compound & case & theory & remark & lowest-formation-energy charge state with the Fermi level at the valence band edge of 4H-SiC [e] & thermodynamically stable charge state with the Fermi level at the 4H-SiC CBM [e] \\
\hline
a C dangling bond (backed by three Si) near the interface of SiO2 on 4H-SiC(1-100) & 1.4 Å into the 4H-SiC from interface 2 & r2SCAN meta-GGA & one site in one model; shallow levels aren't counted & 0.00 & -1 \\